First-principles data

With r2SCAN+rVV10, we obtain for CaSb$_{2}$F$_{12}$ (C2, no. 5) a bandgap pressure coefficient α$_{P}$ of -46.2 meV/GPa, a calculated dE_g/d ln V of 0.88 eV, a calculated direct band gap deformation potential ∂E$_{g}$,dir/∂ln V of 0.92 eV and an incompressibility K of 19.0 GPa. Calculations on zinc-blende CdS (F-43m) with DFT (r2SCAN) yield a bandgap pressure coefficient α$_{P}$ of 38.0 meV/GPa, a calculated dE_g/d ln V of -2.30 eV, a calculated direct band gap deformation potential ∂E$_{g}$,dir/∂ln V of -2.30 eV and an incompressibility K of 60.5 GPa. In the lab, CdS (P63mc) shows a pressure slope of the gap of 45 meV/GPa. In the lab, CdS (greenockite, P63mc) shows a bulk modulus of 62.7 GPa (single crystal, 298 K, adiabatic). With DFT (r2SCAN), we obtain for Zr2ON2 (P1) a bandgap pressure coefficient α$_{P}$ of -3.7 meV/GPa, a calculated dE_g/d ln V of 0.79 eV, a calculated direct band gap deformation potential ∂E$_{g}$,dir/∂ln V of 0.11 eV and an incompressibility K of 212 GPa. With DFT (r2SCAN), we obtain for SrReH$_{9}$ (P6$_{3}$/mmc, no. 194) a bandgap pressure coefficient α$_{P}$ of -59.4 meV/GPa, a calculated dE_g/d ln V of 2.30 eV, a calculated direct band gap deformation potential ∂E$_{g}$,dir/∂ln V of 2.30 eV and an incompressibility K of 38.7 GPa. With r2SCAN+rVV10, we obtain for delta-germanium(IV) sulfide a bandgap pressure coefficient α$_{P}$ of -80.5 meV/GPa, a calculated dE_g/d ln V of 1.31 eV, a calculated direct band gap deformation potential ∂E$_{g}$,dir/∂ln V of 1.38 eV and an incompressibility K of 16.2 GPa. Measurements on GeS2 (amorphous) find a bulk modulus of 13.5 GPa. Calculations on tetragonal LaOF (P4/nmm) with DFT (r2SCAN) yield a bandgap pressure coefficient α$_{P}$ of 13.9 meV/GPa, a calculated dE_g/d ln V of -1.60 eV, a calculated direct band gap deformation potential ∂E$_{g}$,dir/∂ln V of -1.59 eV and an incompressibility K of 114 GPa. With r2SCAN+rVV10, we obtain for Sr4PbTe5 (I4/mmm) a bandgap pressure coefficient α$_{P}$ of -19.0 meV/GPa, a calculated dE_g/d ln V of 0.72 eV, a calculated direct band gap deformation potential ∂E$_{g}$,dir/∂ln V of 0.72 eV and an incompressibility K of 38.0 GPa. With DFT (r2SCAN), we obtain for Sr$_{2}$Ir(OH)$_{8}$ (P2$_{1}$/c, no. 14) a bandgap pressure coefficient α$_{P}$ of -7.2 meV/GPa, a calculated dE_g/d ln V of 0.43 eV, a calculated direct band gap deformation potential ∂E$_{g}$,dir/∂ln V of 0.19 eV, a d ln M/d ln V of 0.02 and an incompressibility K of 59.9 GPa. With DFT (r2SCAN), we obtain for moganite-type aluminium phosphate a bandgap pressure coefficient α$_{P}$ of 130 meV/GPa, a calculated dE_g/d ln V of -2.92 eV, a calculated direct band gap deformation potential ∂E$_{g}$,dir/∂ln V of -2.80 eV and an incompressibility K of 22.4 GPa. In experiments on AlPO4 (phase not stated), the bulk modulus is 36 GPa. With DFT (r2SCAN), we obtain for YMgGaS$_{4}$ (Imma, no. 74) a bandgap pressure coefficient α$_{P}$ of 1.7 meV/GPa, a calculated dE_g/d ln V of -0.13 eV, a calculated direct band gap deformation potential ∂E$_{g}$,dir/∂ln V of -0.13 eV and an incompressibility K of 76.7 GPa. With DFT (r2SCAN), we obtain for BaSrTi2O6 (I4mm) a bandgap pressure coefficient α$_{P}$ of 5.4 meV/GPa, a calculated dE_g/d ln V of -0.73 eV, a calculated direct band gap deformation potential ∂E$_{g}$,dir/∂ln V of -0.73 eV and an incompressibility K of 134 GPa. Calculations on MgGaAlS$_{4}$ (Imma, no. 74) with DFT (r2SCAN) yield a bandgap pressure coefficient α$_{P}$ of 39.3 meV/GPa, a calculated dE_g/d ln V of -3.45 eV, a calculated direct band gap deformation potential ∂E$_{g}$,dir/∂ln V of -3.41 eV and an incompressibility K of 87.8 GPa. With r2SCAN+U, we obtain for Ba$_{3}$Ni$_{6}$V$_{2}$O$_{8}$(AsO$_{4}$)$_{4}$ (P1, no. 1) a bandgap pressure coefficient α$_{P}$ of 1.2 meV/GPa, a calculated dE_g/d ln V of -0.07 eV, a d ln M/d ln V of 0.02 and an incompressibility K of 58.2 GPa. With r2SCAN+rVV10, we obtain for C$_{12}$H$_{11}$IN$_{2}$S (Cc, no. 9) a bandgap pressure coefficient α$_{P}$ of 16.3 meV/GPa, a calculated dE_g/d ln V of -0.18 eV, a calculated direct band gap deformation potential ∂E$_{g}$,dir/∂ln V of -0.20 eV and an incompressibility K of 11.2 GPa. Calculations on CuFeF$_{6}$ (R$\bar{3}$, no. 148) with r2SCAN+U yield a bandgap pressure coefficient α$_{P}$ of 35.6 meV/GPa, a calculated dE_g/d ln V of -1.02 eV, a calculated direct band gap deformation potential ∂E$_{g}$,dir/∂ln V of 0.11 eV, a d ln M/d ln V of -0.09 and an incompressibility K of 28.7 GPa. Calculations on orthorhombic FeAlO$_{3}$ with r2SCAN+U yield a bandgap pressure coefficient α$_{P}$ of -1.9 meV/GPa, a calculated dE_g/d ln V of 0.38 eV, a calculated direct band gap deformation potential ∂E$_{g}$,dir/∂ln V of 0.17 eV, a d ln M/d ln V of 0.09 and an incompressibility K of 200 GPa. Calculations on BaCF (C2/m, no. 12) with DFT (r2SCAN) yield a bandgap pressure coefficient α$_{P}$ of -100 meV/GPa, a calculated dE_g/d ln V of 4.70 eV, a calculated direct band gap deformation potential ∂E$_{g}$,dir/∂ln V of 3.82 eV and an incompressibility K of 47.0 GPa. Calculations on BaBSe$_{3}$ (P2$_{1}$/c, no. 14) with r2SCAN+rVV10 yield a bandgap pressure coefficient α$_{P}$ of -16.3 meV/GPa, a calculated dE_g/d ln V of 0.46 eV, a calculated direct band gap deformation potential ∂E$_{g}$,dir/∂ln V of 0.81 eV and an incompressibility K of 28.4 GPa. Calculations on RbCrCl3 (C2/c) with r2SCAN+U+rVV10 yield a bandgap pressure coefficient α$_{P}$ of -97.3 meV/GPa, a calculated dE_g/d ln V of 1.92 eV, a calculated direct band gap deformation potential ∂E$_{g}$,dir/∂ln V of 1.62 eV, a d ln M/d ln V of 0.10 and an incompressibility K of 19.7 GPa. Calculations on Ca$_{5}$Co$_{3}$Si$_{4}$O$_{16}$ (P$\bar{1}$, no. 2) with r2SCAN+U yield a bandgap pressure coefficient α$_{P}$ of -3.8 meV/GPa, a calculated dE_g/d ln V of 0.42 eV, a calculated direct band gap deformation potential ∂E$_{g}$,dir/∂ln V of 1.05 eV, a d ln M/d ln V of -0.01 and an incompressibility K of 110 GPa. Calculations on In7Se10 (R32) with r2SCAN+rVV10 yield a bandgap pressure coefficient α$_{P}$ of -2.4 meV/GPa, a calculated dE_g/d ln V of 0.05 eV, a calculated direct band gap deformation potential ∂E$_{g}$,dir/∂ln V of 0.11 eV and an incompressibility K of 21.4 GPa. With DFT (r2SCAN), we obtain for KPbO$_{2}$ (P$\bar{1}$, no. 2) a bandgap pressure coefficient α$_{P}$ of 6.5 meV/GPa, a calculated dE_g/d ln V of -0.22 eV, a calculated direct band gap deformation potential ∂E$_{g}$,dir/∂ln V of 1.82 eV and an incompressibility K of 33.1 GPa. With DFT (r2SCAN), we obtain for SrMnS2 (P21/c) a bandgap pressure coefficient α$_{P}$ of -74.1 meV/GPa, a calculated dE_g/d ln V of 3.79 eV, a calculated direct band gap deformation potential ∂E$_{g}$,dir/∂ln V of 3.79 eV, a d ln M/d ln V of 0.20 and an incompressibility K of 51.1 GPa. Calculations on Ba$_{2}$MgGe$_{2}$O$_{7}$ (P$\bar{4}$2$_{1}$m, no. 113) with DFT (r2SCAN) yield a bandgap pressure coefficient α$_{P}$ of 49.9 meV/GPa, a calculated dE_g/d ln V of -4.04 eV, a calculated direct band gap deformation potential ∂E$_{g}$,dir/∂ln V of -4.46 eV and an incompressibility K of 80.9 GPa.